With rVV10, we obtain for W₂O₂Cl₃F₃ [No. 6] a ΔH_f of -1.99 eV atom⁻¹.

With GGA-PBEsol, we obtain for ScAuIn [No. 216] an elastic stiffness c44 of 21.18 GPa, a Hill-averaged Poisson ratio of 0.388, an aggregate compressional wave velocity V_P of 3.734 km s⁻¹, a polycrystalline shear wave velocity of 1.596 km s⁻¹ and a Debye temperature from elastic wave velocities of 190.6 K.

With r²SCAN, we obtain for SrCaYAgSe₄ [No. 10] (+1.6% biaxial strain in the (001) plane) a ⟨ε_∞⟩ of 6.053 and a static refractive index n(0) averaged over directions of 2.460.

With GGA-PBEsol, we obtain for LiSb₃O₄F₂ [No. 38] (remark: without LO-TO splitting) a highest Γ-point phonon frequency of 649 1/cm.

With MACE-MPA-0 (machine-learned potential), we obtain for MgAlIn₂ [No. 119] (-1.5% biaxial strain in the (001) plane) a lowest optical phonon frequency at Γ (imaginary shown as negative) of 71.73 1/cm.

With GGA-PBEsol, we obtain for NbN [No. 109] a calculated direct gap E_g,dir of 0.637 eV.

With rVV10, we obtain for LuH₂Br [No. 166] (remark: doubtful) a CBM effective mass of 0.62 m₀.

Calculations on ZnIn2Se4 [R3m] with r²SCAN+D4 yield a CBM effective mass of 0.09 m₀.